Simulation summary

Formula & Space group & System & measured & Functional & Remark & Result \\
\hline
TiTaC2 & P2/m & V substituting for Ti (site 2 of 2), 1 in 6 & - & r²SCAN & - & a 5.374 Å; b 3.108 Å; c lattice constant 7.610 Å; average nearest-neighbor distance at the 6-coordinate dopant site 2.164 Å; relative change in volume per atom -0.909 % \\
HfSeHBr & R3m & sheet, 2 layers & - & r²SCAN+SOC & - & calculated electronic band gap 1.03 eV \\
tetragonal MgYPd$_5$P$_2$ & #123 & - & - & GGA-PBEsol & - & electronic DOS in a window of about ±0.4 eV centered on the Fermi energy 0.273 states/eV per atom; G$_H$ 59.89 GPa; Young's modulus E in the Hill approximation 158.9 GPa; elastic constant C$_{11}$ 224.1 GPa; elastic constant C$_{12}$ 91.11 GPa; elastic constant C$_{13}$ 131.7 GPa \\
monoclinic Pd$_3$InSn$_2$ & #12 & gallium-for-indium substitution, on 1 of 6 sublattice sites & - & r²SCAN & - & a 7.033 Å; b 12.18 Å; c lattice constant 5.585 Å; average nearest-neighbor distance at the 6-coordinate dopant site 2.583 Å; relative change in volume per atom -1.102 % \\
tetragonal Mg$_2$LaSi$_2$ & #123 & zinc-for-silicon substitution, on 1 of 16 sublattice sites & - & BEEF-vdW & doubtful: it includes the strain energy of another functional's geometry & energy of substitution 0.53 eV \\
rhombohedral LaY$_3$O$_6$ & #146 & neutral yttrium vacancy (site 3 of 3), 70-atom simulation cell & - & HSE & - & mean outward relaxation of the nearest neighbours around the defect 0.256 Å; largest displacement of a host atom 0.498 Å \\
Cd2Hg2ZnSe3S2 & Cm & - & - & HSE & - & volume per atom 26.5 Å³ per atom \\
4H-Ag & - & (10-11) slab, film 4.2 angstroms in thickness & bulk Ag (phase not stated): band gap = 0 eV (a metal, no gap) & MS-PBEl & - & calculated electronic band gap 0.00 eV \\